| crystal | system | theory | remark | result |
|---|---|---|---|---|
| Si-doped AlSb (F-43m, 6.25% of Sb sites substituted, 1.1×10²¹ cm⁻³) | periodic dopant array, charge state q = 0, cell fixed to the undoped r2SCAN+rVV10 lattice, no SOC | r²SCAN | not checked against measurements | number of mobile holes per impurity atom 1 |
| N-doped ZnSe (F-43m, 6.9×10²⁰ cm⁻³, 3.12% of Se sites substituted) | periodic dopants in charge state q = 0, undoped lattice parameters from r2SCAN, w/o SOC | LAK on r2SCAN geometries | not checked against measurements | number of mobile holes per impurity atom 1 |
| Si (Fd-3m) with Zn on 3.12% of the Si sites (1.5×10²¹ cm⁻³) | periodic array of neutral dopants, at the undoped r2SCAN lattice, no spin-orbit coupling | HSE06 on r2SCAN geometries | not checked against measurements | number of mobile holes per impurity atom 2; calculated E<sub>C</sub> − E<sub>V</sub> of the undoped host 1.142 eV |